DFT results

According to optB86b-vdW on r2SCAN geometries, Ru in solid solution in hexagonal VN (vanadium(III) nitride) in No. 187 (rich limits set by the pure elements or spontaneous vacancies, ignoring other compounds) (remark: the same calculation in r2SCAN missed its lab check; this route is in doubt) has an equilibrium activation energy of diffusion by N vacancies, from its most stable site (V-rich) of 6.75 eV and an equilibrium activation energy of diffusion by N vacancies, from its most stable site (N-rich) of 14.95 eV.

At the RPBE on r2SCAN geometries level, Co in solid solution in hexagonal NbN (niobium(III) nitride) in No. 187 (rich limits set by the pure elements or spontaneous vacancies, ignoring other compounds) (remark: the same calculation in r2SCAN missed its lab check; this route is in doubt) shows an equilibrium activation energy of diffusion by N vacancies, from its most stable site (Nb-rich) of 5.08 eV and an equilibrium activation energy of diffusion by N vacancies, from its most stable site (N-rich) of 10.81 eV.

At the optB86b-vdW on r2SCAN geometries level, dissolved Sn in ZrN in Fm-3m (rich limits set by the pure elements or spontaneous vacancies, ignoring other compounds) (remark: the same calculation in r2SCAN missed its lab check) shows an equilibrium activation energy of diffusion by N vacancies, from its most stable site (Zr-rich) of 3.62 eV and an equilibrium activation energy of diffusion by N vacancies, from its most stable site (N-rich) of 12.08 eV.

At the optB86b-vdW on r2SCAN geometries level, Ru in solid solution in hexagonal TaN (tantalum(III) nitride) in No. 187 (rich limits set by the pure elements or spontaneous vacancies, ignoring other compounds) (remark: the same calculation in r2SCAN missed its lab check; may not be converged with the cell's size; this route is in doubt) shows an equilibrium activation energy of diffusion by N vacancies, from its most stable site (Ta-rich) of 8.33 eV and an equilibrium activation energy of diffusion by N vacancies, from its most stable site (N-rich) of 16.33 eV.

According to PBEsol on r2SCAN geometries, Pt in solid solution in cubic TiN (titanium(III) nitride) in No. 225 (rich limits set by the pure elements or spontaneous vacancies, ignoring other compounds) (remark: the same calculation in r2SCAN missed its lab check) has an equilibrium activation energy of diffusion by N vacancies, from its most stable site (Ti-rich) of 3.41 eV and an equilibrium activation energy of diffusion by N vacancies, from its most stable site (N-rich) of 8.84 eV.